First-principles data

AgP2BiS6 (space group P-1, no. 2), Zr at the Bi position (Zr_Bi), site fraction 1/4 / DD-r2SCANH / computed E_gap (HOMO-LUMO) 1.180 eV / net magnetic moment of the simulation cell (spin only) 1 Bohr magnetons / highest spin moment of any atom 0.563 Bohr magnetons
HgIn4As4Se (space group R3m), Pb substituting for In (site 2 of 4), 6.25% Pb / HSE06 / computed E_gap (HOMO-LUMO) 0.000 eV
WMoS2Te2 (space group P-3m1, no. 164) / HSE06 / computed E_gap (HOMO-LUMO) 0.000 eV
TlMnAsI6 (space group P312, no. 149), neutral As self-interstitial (As_i), 27-site supercell / PBE0 / computed E_gap (HOMO-LUMO) 1.816 eV / net magnetic moment of the simulation cell (spin only) 14 Bohr magnetons / highest spin moment of any atom 4.533 Bohr magnetons